- hydroxylated bixbyite In₂O₃(111) with 3.4 bridging OH/nm², reaction O-H* + SiH(NMe2)3 → O-SiH(NMe2)2* + HNMe2 (first ligand exchange), slab model with a 1.78 nm² lateral cell: HSE06-D3(BJ)//r2SCAN+rVV10 (remark: r2SCAN+rVV10 missed its lab check on barriers) activation energy from the adsorbed state 0.47 eV, energy of the transition state above the separated reactants -0.74 eV, reverse reaction barrier relative to the adsorbed product state 1.39 eV, ΔE‡_overall, largest rise from any state to a subsequent one, desorption step included 0.49 eV
- atomic F adsorbed on diamond(111), with one H on each top C atom, surface concentration 1.14E14 cm-2: RPBE-D3//r2SCAN+rVV10 (remark: not checked against measurements; the gap nearly closes, so it's sensitive to the cell and method; at best metastable, as a reacted form is lower in r2SCAN+rVV10) adsorption energy, defined as E(adsorbate/surface) − E(surface) − E(free adsorbate) -1.82 eV, Ead referenced to 0.5 F₂ -0.84 eV
- decomposition of surface-bound CCCC to 2 surface-bound C2 fragments on the Ru(10-15) facet: r2SCAN+rVV10//rev-vdW-DF2 (remark: not checked against measurements) reaction energy with each species adsorbed separately -1.32 eV
- amorphous InGaZnO₄ (a-InGaZnO₄), O atom (bonded to 2 Ga and 1 Zn; 3.04 Å from the defect) at an O vacancy holding two H (charge +2; as one H on metal and a hydroxyl; the missing O was bonded to 3 In and 1 Zn; nearest metals In at 2.0 Å, In at 2.3 Å, In at 2.4 Å, Zn at 2.4 Å and Zn at 3.0 Å): DFT (r2SCAN) (remark: such values missed their lab check; a learned potential made the glass) ¹⁷O quadrupolar coupling constant C_Q 4.36 MHz, EFG tensor asymmetry 0.47
- a-Al₂O₃ slab with 7.2 surface OH per nm², reaction C4H7O2* + H* → nPrCOOH at a full inhibitor layer of butanoic acid (bound by nPrCOOH + OH* → C4H7O2* + H2O; 4.5 per nm²), 1.11 nm² of surface per supercell: transition-state theory on ωB97M-V//r2SCAN+rVV10 (remark: r2SCAN+rVV10 missed its lab check on layers' densities and losses; one patch of a glass that a learned potential made; other bonds change too; the slab has a lower form) Arrhenius-form activation energy for release of the gaseous product from the surface at 250 °C 1.35 eV, log10 k in s⁻¹ for the product desorption step at 250 °C 5.9
- a-Si₃N₄ with 4.3 NH₂ sites and 4.3 NH sites per nm² of surface, surface Si atom (bonded to 4 N, and to O of the adsorbate; 1.7 Å below the adsorbate-free surface's top heavy atom) beside intact adsorbed MeCHO, areal coverage of 0.86 per square nanometer: HSE06 ΔSCF on r2SCAN+rVV10 geometries (remark: its lab check passed, but had no case like this; one small patch, and a learned potential made the glass; the surface is metastable, as it has a lower form; at best metastable, as a reacted form is lower) Si 2p3/2 binding energy (referenced to the vacuum level of the adsorbate-free surface, calibrated to one measured line) 105.44 eV, EB(Si 2p3/2) − EB(substrate Si 2p3/2) 0.17 eV
- gaseous ReO2, name: rhenium dioxide: ωB97M-V without VV10//ωB97X-D3(BJ) electric dipole moment 2.02 D
- reaction of aqueous HF with Si(GeH₃)₃-H (a cluster model of SiGe) that breaks the Si-H bond, 3 extra explicit H2O, [etchant] = 1 M, associative pathway: PBE0-D3(BJ)/SMD//B3LYP-D4 (remark: this method missed its lab check; in ωB97M-V/SMD it lies below a neighboring minimum, so is no barrier from that side) free energy of TS1 with respect to the isolated reactants at 25 °C (Si–F formation with 2 H transfers) 78.4 kJ/mol
- 2L WSe₂ (R-type, midpoint of the AbA BcB → AbA CaC path), biaxial strain ε = -2%, site order: bottom to top, uppercase = anion: DFT (LDA) (remark: not checked against measurements) relative stacking energy (AbA BcB set to zero) 16.70 meV per unit cell, distance from the top atomic plane of the lower layer to the bottom atomic plane of the upper layer 3.257 Å
- 3C-SiC (F-43m, cubic), In_Si, in the q = -1 charge state: hybrid DFT (HSE06) (remark: from a small supercell, whose images affect the defect strongly) In–C distance to the 4 nearest C neighbors 2.11 Å, In–C stretching force constant for the 4 nearest C neighbors 11.1 eV/Å²
- gas-phase dissociative ionization e⁻ + AlMe(O2CH) → AlMe⁺ + O2CH + 2 e⁻: B2GP-PLYP-D3(BJ)//ωB97X-D3(BJ) (remark: not checked against measurements) 0 K thermochemical threshold energy 12.03 eV
- monoclinic ordered Hf₀.₅Zr₀.₅O₂ (Pc, monoclinic), La_Hf, polar orthorhombic phase, Hf and Zr in alternate (001) planes, charge +2, spin 3/2, about C1 symmetry, nucleus: Zr with 7 O at 2.03 to 2.28 Å, 7.65 Å from the atom with the most spin: hybrid DFT (HSE06) (remark: a lower, rearranged state exists; the defect's images may have set the spin's place) ⁹¹Zr quadrupole coupling constant CQ 23.4 MHz, asymmetry parameter of the electric-field-gradient (EFG) tensor 0.63, site spin magnetisation (Voronoi-cell integration) 0.008 electrons, net s-electron spin within the atom's projector augmented-wave sphere 0.002 electrons, spin-up minus spin-down p occupation in the atom's PAW sphere 0.003 electrons, d contribution to the site's PAW-sphere spin magnetisation 0.002 electrons
- an adatom of H on free-standing monolayer 1T-HfSe2: rev-vdW-DF2 (remark: the same atoms are lower as another defect; such values missed their lab check) (+/-) transition level above the valence band 0.50 eV, (+/-) transition level below the conduction band 0.06 eV, vacuum-aligned ε(+1/-1) -5.19 eV
- gaseous MoCl5(OH)⁺, doublet, rearranged, cation of: pentachloro(hydroxo)molybdenum: ωB97X-D3(BJ) stockholder (Hirshfeld) charge on Mo 0.78 e, least positive Hirshfeld partial charge among the chlorine atoms -0.02 e, most positive Hirshfeld charge on a single Cl atom 0.13 e, net Hirshfeld spin population at the Mo site 0.75, lowest spin population on an individual chlorine atom from Hirshfeld analysis 0.00, highest Cl Hirshfeld spin population 0.10
- amorphous In-Ga-Zn oxide (In:Ga:Zn = 1:1:4), Ga atom (bonded to 4 O at 1.82 to 1.90 Å), defect-free, quenched sample 1: HSE06 on r2SCAN geometries (remark: such values missed their lab check; a learned potential made the glass) ⁷¹Ga quadrupolar coupling constant C_Q 7.9 MHz
- reaction of H₃O⁺(aq) with the SnO₂ model cluster Sn(OH)₃-OSn(OH)₃ that hydrolyzes the Sn–O bond, hydrolytic pathway, 1 M etchant, 2 added explicit waters: ωB97M-V/C-PCM//B3LYP-D4 (remark: this method missed its lab check; the metal has fewer neighbors than in many solids, so may react far more easily than its film; the metal may hold too few waters; ωB97M-V's barriers on metals are below measured ones; forms with a further bridge, which can be much lower, were left out) free energy of activation ΔG_act (25 °C, max. rise from reactants or any prior minimum) 63.0 kJ/mol, log10 of the per-bond transition state theory rate in s⁻¹ at 25 °C in 1 M etchant 1.8
- gas-phase dissociative electron attachment e⁻ + ZrCl3(SMe) → ZrCl2(SMe)⁻ (rearranged) + Cl: PBE0-D3(BJ)//ωB97X-D3(BJ) (remark: not checked against measurements; a ground state's spin is unsure) 0 K thermochemical threshold energy 3.60 eV
- gas-phase reaction [ZnEtCl]2 → 2 ZnEtCl: a collision-limit estimate on ωB97M-V//PBE0-D3(BJ) (remark: not checked against measurements) upper-bound log10 k(p→∞) at 200 °C, with k in s⁻¹ 10.4, upper-bound log10 k(p→∞) at 300 °C, with k in s⁻¹ 11.8, upper-bound log10 k(p→∞) at 400 °C, with k in s⁻¹ 12.7
- gas-phase reaction RhCl(CO)2 → RhCl(CO) + CO: a collision-limit estimate on ωB97M(2)//PBE0-D3(BJ) (remark: not checked against measurements; spin-orbit coupling is treated only roughly) upper-bound log10 k(p→∞) at 200 °C, with k in s⁻¹ -5.5, upper-bound log10 k(p→∞) at 300 °C, with k in s⁻¹ -1.6, upper-bound log10 k(p→∞) at 400 °C, with k in s⁻¹ 1.2
- cubic InAs (F-43m, cubic), Sc_In, charge state q = 0: DFT (r2SCAN) Sc displacement from the ideal lattice site 0.00 Å
- gaseous SiHMe2Cl, name: chlorodimethylsilane: ωB97M-V without VV10//ωB97X-D3(BJ) electric dipole moment 2.08 D
- perovskite modification of BaTiO₃, (110)-oriented film under +2% biaxial strain, monoclinic Cm phase, pseudocubic axes with a ≤ b: DFT-PBEsol (remark: not checked against measurements; the cell is polar, so this may be a frozen ferroelectric's response) ionic polarisation (point-charge model, formal valences) 28.9 μC cm⁻²
- gas-phase dissociative electron attachment e⁻ + CF3CH2 → CH2=CF2 + F⁻, parent molecule: 2,2,2-trifluoroethyl radical: PBE0-D3(BJ)//ωB97X-D3(BJ) (remark: not checked against measurements) 0 K thermochemical threshold energy -0.53 eV
- Ge-Ge bond oxidation by aqueous H₂O₂ in wet etching of germanium (modeled as a GeH(GeH₃)F-GeH₃ cluster), 3 extra explicit H2O, [etchant] = 1 M, one-step oxidation, not the lowest path found: PBE0-D3(BJ)/SMD//B3LYP-D4 (remark: this method missed its lab check; ωB97M-V's barriers for Ge and SiGe are far above those from measured etch rates) free energy of activation ΔG_act (25 °C, max. rise from reactants or any prior minimum) 126.6 kJ/mol
- the aqueous cleavage of the Si-O bond of Si(OH)F2-OSi(OH)3 (a cluster model of SiO2) by water (helped by H3PO4), 3 further explicit waters, etchant at 1 mol/L, associative path: PBE0-D3(BJ)/SMD//B3LYP-D4 (remark: this method missed its lab check; the change with temperature is unreliable) log10 of the per-bond transition state theory rate in s⁻¹ at 80 °C in 1 M etchant 3.2, log10 of the per-bond transition state theory rate in s⁻¹ at 160 °C in 1 M etchant 2.7
- tetragonal (P42/nmc) ZrO2 with La on 6.25% of the cation sites and Nb on 6.25% of the cation sites, stress-free, one quasi-random Zr28La2Nb2O64 cell: DFT (LDA) (remark: not checked against measurements) shortest edge length of the pseudo-cubic unit cell 5.056 Å, intermediate axis length of the pseudocubic unit cell 5.091 Å, longest pseudocubic lattice parameter 5.125 Å
- gas-phase reaction Al(C2H5)2Cl → Al(C2H5)Cl + C2H5: a collision-limit estimate on ωB97M-V//PBE0-D3(BJ) with Lindemann falloff (remark: not checked against measurements) log10 of an upper bound on the rate constant in s⁻¹ at 300 °C, in 100 Pa of N₂ -9.7
- third transition state in the aqueous cleavage of the Si-O bond of Si(OH)3-OSi(OH)F2 (a cluster model of SiO2) by HF with H3O⁺, 3 further explicit waters, etchant at 1 mol/L, its parts already together, associative path; at this point: Si-O breaks and H transfer: ωB97M-V/SMD//B3LYP-D4 bond order (Wiberg) of the Si–O linkage to the departing fragment 0.21, q_IAO(central Si) 1.98 e, IAO partial charge of the leaving oxygen atom -0.90 e
- orthorhombic nickel silicide NiSi (Pnma, orthorhombic), MnP-type, b < a < c, (100)[010] shear, all other stress components relaxed: DFT-PBEsol (remark: not well converged with the k-mesh, so an early peak may not be real) true stress in shear at 11.4% strain 12.8 GPa, true stress in shear at 11.7% strain 12.7 GPa, true stress in shear at 12.2% strain 12.8 GPa, true stress in shear at 14% strain 13.7 GPa
- SiH₃SiHSiH₃* on Si-terminated CoSi₂(111) precovered with 16.1 Si*/nm², slab area 1.12 × 10⁻¹⁴ cm² per cell: r2SCAN+rVV10//rev-vdW-DF2 (remark: the same calculation in rev-vdW-DF2 missed its lab check on clean surfaces) formation energy referenced to gas-phase SiH₄ and H₂ -0.98 eV
- VO₂F(OH)⁻ (aq), four-coordinate tetrahedral, total spin 0: B3LYP-D4/C-PCM with no outer waters V–F bond distance 1.808 Å, V–O(oxo) bond distance 1.625 Å, V–O(hydroxo) bond length 1.813 Å
- CuCl₂ (001) surface, reaction Cu(THF)2* + 2 Cl* → Cu vacancy + CuCl2(THF)2(g) at a top Cu atom (originally bonded to 4 Cl), periodic surface cell, 1.67 nm² in area: rev-vdW-DF2//r2SCAN+rVV10 (remark: not checked against measurements; a lower magnetic state may exist; a state may be metastable; its electronic state is in doubt) etch product desorption energy 2.36 eV